Simulation summary

Ni2CuSn in Ama2 / r²SCAN / calculated band gap 0.0 eV
monoclinic Ge2SiN4 in P21/m, (010) facet, 4.5 Å film / HSE06@PBE / calculated band gap 1.7 eV
trigonal SrMg2N2 in P-3m1 / PBEsol / calculated band gap 1.6 eV
orthorhombic Ga2Al2P3As in Pmm2 / HSE06@PBE / calculated band gap 2.1 eV
zinc-blende ZnS / PBEsol / calculated band gap 2.1 eV [measured: band gap 3.68 eV (zincblende, 300 K)]
monoclinic HfZrPt2Se8 in C2/m / PBE+D3(BJ) / calculated band gap 0.0 eV
trigonal Y3Al2InN6 in P3m1 / HSE06 / calculated band gap 2.2 eV
orthorhombic MgCoO2 in Pmn21, (100) facet, 9.8 Å film / PBE0 (remark: not the ground state) / calculated band gap 3.7 eV